Compound; Case; Functional; Remark; Result
gas-phase ion-pair formation e⁻ + GeMe(CF3) → GeMe⁺ + CF3⁻ + e⁻; -; CCSD(T)//ωB97X-D3(BJ); not checked against measurements; thermochemical threshold energy at 0 K 8.07 eV
hydroxylated anatase TiO₂(001) (4.7 nm⁻² terminal OH) with 4.7 nm⁻² adsorbed HCl; reaction HCl(g) → HCl(surface, split or whole), 1.28 nm² supercell; HSE06//r2SCAN+rVV10; not checked against measurements; "mean reaction energy (from zero up to this coverage) -0.72 eV; mean reaction energy (from 3.1 per nm² up to this coverage) -0.64 eV"
interstitial H in amorphous In-Zn oxide (In:Zn = 1:2); charge +1, as a hydroxyl whose O is bonded to Zn at 2.02 Å, In at 2.16 Å, In at 2.34 Å, with the next O 1.58 Å from H; r2SCAN; "a learned potential made the glass; this method's wavenumbers just missed their lab check"; "harmonic O-H stretch wavenumber 2815 cm-1; O-H bond length 1.010 Å; Bader charge of H 0.62 e"
tetragonal (P4mm) PbTiO₃(001) sandwiched between short-circuited Cr(001) electrodes; 17 cation planes thick, ending in PbO, bcc Cr strained to fit the film, abrupt single-domain model, planes counted from the interface that the polarization points away from; r2SCAN+rVV10; not checked against measurements; "mean cation Bader charge in cation plane 1 1.29 e; mean cation Bader charge in cation plane 2 2.25 e; mean cation Bader charge in cation plane 3 1.42 e; mean cation Bader charge in cation plane 4 2.27 e; mean cation Bader charge in cation plane 5 1.42 e; mean cation Bader charge in cation plane 6 2.28 e"
O_i in a-Ga-Zn-O (Ga:Zn = 1:2); incorporated as peroxide when the defect charge is 0, one O forming bonds of 1.92 and 2.08 Å to Zn, the other of 1.88 Å to Ga and 2.03 Å to Zn; HSE06 (relaxed in HSE06); "a learned potential made the glass; not checked against measurements, and a related check on crystals missed; one site in one model; includes a lasting rearrangement of the glass"; effective correlation energy U -0.31 eV
gas-phase dissociation triaz → CH3CHNNNCH(CH3)2 + CH3; parent molecule: the neutral radical of the 1,3-diisopropyltriazenido ligand; B2GP-PLYP-D3(BJ)//ωB97X-D3(BJ); not checked against measurements; bond dissociation energy at 0 K 0.98 eV
F_i defect in amorphous In-Ga-Zn oxide, cation ratio In:Ga:Zn = 4:1:1; fluoride site at q = -1, F–In bond lengths 2.13 and 2.17 Å, Fermi level at the CBM, referenced to ½F₂; HSE06; "a learned potential made the glass; not checked against measurements; one site in one model; includes a lasting rearrangement of the glass"; formation energy (charge -1) -2.99 eV
t-HfO₂:Be (P42/nmc) with 3.12% Be on the cation sublattice and 1.56% charge-compensating V_O on the O sublattice; coherent with the (001) plane of the polar phase at 0% biaxial strain, in its own most stable orientation, one SQS supercell (Hf₃₁BeO₆₃); r2SCAN+rVV10; "this method missed its lab check; the tetragonal cell is distorted, and is tetragonal only on average"; "mean static permittivity (at fixed strain) 32.1; static permittivity normal to the film (at fixed strain, with its fourfold axis in the film's plane) 34.8; lowest principal static permittivity (at fixed strain) 19.2; middle principal static permittivity (at fixed strain) 34.8; highest principal static permittivity (at fixed strain) 42.3"
Ta(NMe2)5 adsorbed on bare bixbyite Y2O3(111); 0.52 intact molecules per nm²; HSE06-D3//r2SCAN+rVV10; not checked against measurements; adsorption energy (negative if bound) -2.66 eV
Si-I; Al–O defect pair (Al_Si–Oᵢ), charge 0, spin 1/2, about Cs symmetry, nucleus: Si with 3 Si at 2.32 to 2.35 Å and 1 Al at 2.39 Å, 4.17 Å from the atom with the most spin, mean of 2 alike; HSE06; "this charge is never the stable one; probably depends on the cell's size; sensitive to the k-mesh"; "net spin on the atom (in its Voronoi cell) 0.032 electrons; net s spin on the atom (in its PAW sphere) 0.001 electrons; net p spin on the atom (in its PAW sphere) 0.013 electrons; net d spin on the atom (in its PAW sphere) 0.001 electrons"
a-Al₂O₃-coated a-InGaZn₄O₇; "Al atom (bonded to 4 O at 1.77 to 1.89 Å; 1.3 Å from the defect's centre; 2.1 Å into the amorphous Al2O3 from the interface) at an O vacancy with added 2 H (charge +2; 1.4 Å into the amorphous Al2O3 from the interface) in a stack"; HSE06 ΔSCF; "atoms' shifts narrowly missed their lab check; one small model of the interface; includes a wider rearrangement of the stack; the frozen core made Al's shifts 12% off in test molecules"; core-level Al 2p binding-energy shift (relative to the same atom without the defect) 1.16 eV
SiF/ZrSi₂(021) adlayer (Si-terminated substrate, axes c < a < b); supercell area of 0.92 nm²; optB88-vdW//rev-vdW-DF2; "not checked against measurements; the surface itself rearranges"; mean formation energy per adsorbate (12.0 per nm², against HF(g), SiH4(g) and H2(g)) -1.16 eV